At the r2SCAN+rVV10 level, Cs4CdPdTe4 (space group Ibam) shows a net moment of 0.0 μB/atom. At the r2SCAN+rVV10 level, rhombohedral Po3Se4 (space group R-3m, No. 166) shows a net moment of 0.0 μB/atom. According to DFT (r2SCAN), orthorhombic YGa2N3 (space group Cmc2_1, No. 36) has a net moment of 0.0 μB/atom. According to r2SCAN+U, tetragonal NaCu2VO4 (space group I-42m, No. 121) has a net moment of 0.0 μB/atom. At the hybrid DFT (HSE06) level, HfO2 (space group P42/nmc) shows a net moment of 0.0 μB/atom. According to DFT (r2SCAN), orthorhombic Sr2Bi2O7 (space group Imma, No. 74) has a net moment of 0.0 μB/atom. At the r2SCAN+rVV10 level, Fr4SeCl2 (space group Cmmm) shows a net moment of 0.0 μB/atom. According to hybrid DFT (HSE06), monoclinic LiNb3O8 (lithium triniobate) (space group P2_1/c, No. 14) has a net moment of 0.0 μB/atom. At the DFT (r2SCAN) level, orthorhombic Sc5Si2S3 (space group Pmmn, No. 59) shows a net moment of 0.0 μB/atom. According to DFT (PBEsol), Sr2LaO3 (space group I4/mmm) has a net moment of 0.0 μB/atom. At the DFT (PBEsol) level, corundum-type dititanium trioxide (space group R-3c, No. 167) shows a net moment of 0.0 μB/atom. According to DFT (r2SCAN), Y4NbN5 (space group C2/m) has a net moment of 0.0 μB/atom. According to DFT (PBEsol), TcIrSi3 (space group Pbcn) has a net moment of 0.0 μB/atom. At the r2SCAN+rVV10 level, cubic Ac4InTe3 (space group Pm-3m, No. 221) shows a net moment of 0.0 μB/atom. According to DFT (r2SCAN), tetragonal YBiV2O8 (space group I-4, No. 82) has a net moment of 0.0 μB/atom. According to r2SCAN+U, hexagonal Mg2W3O8 (space group P6_3mc, No. 186) has a net moment of 0.0 μB/atom.